## TlCdInBr6 [No. 149]
GGA-PBEsol results
bulk modulus: 18 GPa

## Cd3Hg2SeTe4 [No. 119]
SG4 results
bulk modulus: 43 GPa

## BaMg3La2 [P4/mmm]
GGA-PBEsol results
bulk modulus: 28 GPa

## CdSc2O4 [No. 111]
B3LYP results
bulk modulus: 80 GPa

## GaAlSe3 [No. 155]
GGA-PBEsol results
bulk modulus: 77 GPa

## Mg7Ga [No. 225]
PET-MAD-S 1.6 (machine-learned potential) results
bulk modulus: 38 GPa

## W2Pt3 [No. 139]
r²SCAN results
bulk modulus: 294 GPa

## Ir7Cu [No. 225]
GFN1-xTB (tight binding) results
bulk modulus: 191 GPa

## Sr2CuPdAl6 [No. 38]
PET-MAD-S 1.6 (machine-learned potential) results
bulk modulus: 66 GPa

## Be4Mg3Se2Te5 [R3m]
GGA-PBEsol results
bulk modulus: 50 GPa

## Ti3Mo3PdAl [No. 146]
EAM (force field) results
bulk modulus: 162 GPa

## Cd2SiGePSbAs2 [No. 1]
GGA-PBEsol results
bulk modulus: 62 GPa

## LiAlSiSe4 [No. 82]
GGA-PBEsol results
bulk modulus: 30 GPa

## Cu2CdSiSTe2Se [No. 8]
PET-OMat-S (machine-learned potential) results
bulk modulus: 54 GPa

## CaMgAu2 [No. 123]
HSE results
bulk modulus: 63 GPa

## BeCaSnSiP4 [No. 82]
GGA-PBEsol results
bulk modulus: 67 GPa